Computed values

Compound, Case, Theory, Remark, Indium-115 quadrupolar coupling C_Q [MHz], EFG asymmetry parameter η
non-crystalline InGaZnO4, "In atom (neighbours O at 2.07, 2.09, 2.18, 2.23 and 2.59 Å; H at 1.83 Å; nearest metal Ga at 3.11 Å; 1.83 Å from the defect) at interstitial H (charge -1; as H on metal; nearest metals In at 1.8 Å, Zn at 2.0 Å, In at 2.2 Å, In at 2.7 Å and Zn at 2.8 Å)", r2SCAN meta-GGA, "such values missed their lab check, which had only other elements; a learned potential made the glass; usually not the lowest form at this charge; the sign means little, as η is near 1", 283, 0.91